DFT results

TaN in I4₁md, #109 / DFT-r2SCAN / ΔE(VB1–VB2) 2.06 eV